{"compound": "Sc6PdAs2S3", "space_group": "C2/m", "method": "r2SCAN", "perceptual lightness L*": 65, "a*": -2, "b*": 4, "CIELAB chroma C*": 4}
{"compound": "elpasolite Rb2KScF6", "space_group": "Fm-3m", "method": "r2SCAN", "shear modulus [GPa]": 16.3, "Young's modulus E [GPa]": 43.0, "Poisson's ratio": 0.32, "density [g/cm3]": 3.34, "inverse volume compressibility [GPa]": 39.4, "elastic anisotropy (universal index)": 3.2}